DFT results

G₀W₀@r2SCAN, with the vacuum from r2SCAN predicts that K$_{2}$TeO$_{3}$(0001) surface (space group P-3) has an E$_{vac}$ − E$_{CBM}$ (G_0W_0) of -0.46 eV and an IP (G0W0, most stable surface) of 5.75 eV.

DFT (r2SCAN) predicts that interstitial B in Rh2WO6 (space group P42/mnm) has a binding energy for single-B insertion of 0.82 eV, a change in cell volume induced by one extra boron atom of 9.6 Å3 and a difference in total cell magnetic moment (with minus without one interstitial B atom) of 2.58 Bohr magnetons.

DFT (r2SCAN) predicts that GaAg$_{12}$Mg$_{7}$(11-20) surface (space group R3m) has a H$_{2}$O adsorption energy (r2SCAN) of -0.75 eV, a NH$_{3}$ adsorption energy (r2SCAN) of -0.98 eV and an E$_{ads}$(H$_{2}$O) − E$_{ads}$(NH$_{3}$) (r2SCAN) of 0.231 eV.

DFT (r2SCAN) gives Sr$_{3}$B$_{6}$O$_{11}$F$_{2}$(10-1) surface (space group P2$_{1}$) a surface formation energy of 0.8 J m⁻².

DFT (r2SCAN) gives PtRb$_{2}$C$_{2}$ (space group P-3m1) a modulus of rigidity of 18 GPa and a Young's modulus of elasticity of 46 GPa.

G₀W₀@HSE06 (with r2SCAN's spin-orbit coupling added) gives MoZn$_{8}$P$_{8}$Se$_{7}$S$_{16}$ (space group Cm) (start: HSE06) a smallest direct quasiparticle gap from G0W0 on top of HSE06, including SOC of 1.61 eV and a difference between the lowest direct and fundamental band gaps (E$_{dir}$ − E$_{g}$) from G₀W₀ on top of HSE06, including SOC of 0.17 eV.

DFT (r2SCAN) gives spinel MgLu$_{2}$Se$_{4}$(111) surface a surface formation energy of 0.8 J m⁻².

PET-OMat, by classical dynamics predicts that GaCo$_{4}$Y$_{4}$ (space group C2/m) (temperature: 1600) has a mean linear thermal expansion coefficient from 300 to 1600 K by molecular dynamics with a universal interatomic potential of 13.6 ppm/K.